the reaction SiF2CH3* → CH3* + SiF2* on Si-terminated HfSi(210) (axes b < c < a) was studied in rev-vdW-DF2, where its breaking C-Si bond distance at the TS equals 2.94 Å, its imaginary frequency of the transition state (magnitude, rigid slab) equals 78 cm⁻¹, its Bader charge on the adsorbate in the transition state (net) equals -0.88 e and its ZPVE correction to the forward barrier height equals -0.06 eV.